First-principles data

am-InGaZnO₄, O atom (bonded to 3 Ga; 2.48 Å from the defect) at an O vacancy holding one H (charge -1; as H on metal; the missing O was bonded to 1 In, 2 Ga and 1 Zn; nearest metals Ga at 1.5 Å, Zn at 1.7 Å, In at 2.4 Å, Ga at 2.5 Å and Ga at 2.9 Å) by DFT (r2SCAN) (remark: not checked against measurements; a learned potential made the glass; it may ionize in a larger cell; metals trap two of the electrons, and in HSE06 such forms are almost never as stable as charge +1; without the cell's charged background, about 0.2 eV higher per unit of positive charge; with the core hole its sign may differ) -> initial-state O 1s binding-energy shift (relative to its element's mean in the defect-free film) -0.13 eV, initial-state O 1s binding-energy shift (relative to the same atom without the defect) -0.06 eV
amorphous In-Ga-O with In:Ga = 3:1, O atom (neighbours Ga at 1.86 Å (which has 3 O), In at 2.06 Å (5 O), In at 2.21 Å (5 O); 2.45 Å from the defect) at an O vacancy holding one H (charge -1; as H on metal; the missing O was bonded to 2 In and 2 Ga; nearest metals Ga at 1.8 Å, In at 2.3 Å, In at 2.6 Å, Ga at 3.4 Å and Ga at 3.5 Å) by DFT (r2SCAN) (remark: not checked against measurements; a learned potential made the glass; the structure isn't a minimum in HSE06; it may ionize in a larger cell; metals trap two of the electrons, and in HSE06 such forms are almost never as stable as charge +1; includes a lasting rearrangement of the glass; without the cell's charged background, about 0.2 eV higher per unit of positive charge; with the core hole its sign may differ) -> initial-state O 1s binding-energy shift (relative to its element's mean in the defect-free film) 0.04 eV, initial-state O 1s binding-energy shift (relative to the same atom without the defect) 0.35 eV
amorphous Ga-Zn-O with Ga:Zn = 5:1, O atom (bonded to 2 Ga; 3.73 Å from the defect) at interstitial H (charge -1; as a hydroxyl; nearest metals Ga at 2.4 Å, Ga at 2.5 Å, Ga at 2.8 Å, Ga at 3.0 Å and Ga at 3.2 Å) by DFT (r2SCAN) (remark: not checked against measurements; a learned potential made the glass; metals trap two of the electrons; includes a lasting rearrangement of the glass; without the cell's charged background, about 0.2 eV higher per unit of positive charge; with the core hole its sign may differ) -> initial-state O 1s binding-energy shift (relative to its element's mean in the defect-free film) -0.50 eV, initial-state O 1s binding-energy shift (relative to the same atom without the defect) 0.09 eV
non-crystalline In–Ga–Zn oxide with [In]:[Ga]:[Zn] = 5:1:6, O atom (bonded to 2 In and 2 Zn; 3.93 Å from the defect) at an O vacancy with one H 2.6 Å away (charge -1; as H on metal; the missing O was bonded to 2 In and 2 Zn; the metals nearest to the vacant site are In at 1.6 Å, In at 1.9 Å, Zn at 2.6 Å, Zn at 2.7 Å and Zn at 2.9 Å) by DFT (r2SCAN) (remark: not checked against measurements; a learned potential made the glass; it may ionize in a larger cell; metals trap two of the electrons, and in HSE06 such forms are almost never as stable as charge +1; without the cell's charged background, about 0.2 eV higher per unit of positive charge; with the core hole its sign may differ) -> initial-state O 1s binding-energy shift (relative to its element's mean in the defect-free film) -0.20 eV, initial-state O 1s binding-energy shift (relative to the same atom without the defect) -0.08 eV
amorphous Ga-Zn-O with Ga:Zn = 1:2, O atom (bonded to 1 Ga and 2 Zn; 3.15 Å from the defect) at an O vacancy with one H 3.9 Å away (charge -1; as H on metal; the missing O was bonded to 1 Ga and 3 Zn; the metals nearest to the vacant site are Zn at 1.5 Å, Zn at 1.6 Å, Zn at 1.8 Å, Zn at 2.0 Å and Zn at 3.3 Å) by DFT (r2SCAN) (remark: not checked against measurements; a learned potential made the glass; metals trap two of the electrons, and in HSE06 such forms are almost never as stable as charge +1; without the cell's charged background, about 0.2 eV higher per unit of positive charge; with the core hole its sign may differ) -> initial-state O 1s binding-energy shift (relative to its element's mean in the defect-free film) -0.35 eV, initial-state O 1s binding-energy shift (relative to the same atom without the defect) 0.03 eV
amorphous Ga-Zn-O with Ga:Zn = 1:5, O atom (bonded to 4 Zn; 3.13 Å from the defect) at interstitial H (charge +1; as a hydroxyl; nearest metals Zn at 2.3 Å, Zn at 2.5 Å, Zn at 2.5 Å, Zn at 2.6 Å and Zn at 2.7 Å) by DFT (r2SCAN) (remark: not checked against measurements; a learned potential made the glass; without the cell's charged background, about 0.2 eV higher per unit of positive charge; with the core hole its sign may differ) -> initial-state O 1s binding-energy shift (relative to its element's mean in the defect-free film) -0.20 eV, initial-state O 1s binding-energy shift (relative to the same atom without the defect) 0.10 eV
amorphous In-Ga-O with In:Ga = 1:2, O atom (bonded to 4 In; 2.63 Å from the defect) at interstitial H (charge -1; as a hydroxyl; nearest metals Ga at 2.5 Å, Ga at 2.6 Å, In at 2.7 Å, In at 3.2 Å and Ga at 3.2 Å) by DFT (r2SCAN) (remark: not checked against measurements; a learned potential made the glass; metals trap two of the electrons, and in HSE06 such forms are almost never as stable as charge +1; without the cell's charged background, about 0.2 eV higher per unit of positive charge; with the core hole its sign may differ) -> initial-state O 1s binding-energy shift (relative to its element's mean in the defect-free film) -0.17 eV, initial-state O 1s binding-energy shift (relative to the same atom without the defect) -0.10 eV
amorphous In-Ga-Zn oxide (In:Ga:Zn = 2:3:1), O atom (bonded to 2 In, 1 Ga and 1 Zn; 2.64 Å from the defect) at interstitial H (charge -1; as H on metal; nearest metals Ga at 1.6 Å, Ga at 2.3 Å, Ga at 2.5 Å, Ga at 2.7 Å and Ga at 3.0 Å) by DFT (r2SCAN) (remark: not checked against measurements; a learned potential made the glass; usually not the lowest form at this charge; without the cell's charged background, about 0.2 eV higher per unit of positive charge; with the core hole its sign may differ) -> initial-state O 1s binding-energy shift (relative to its element's mean in the defect-free film) 0.07 eV, initial-state O 1s binding-energy shift (relative to the same atom without the defect) -0.16 eV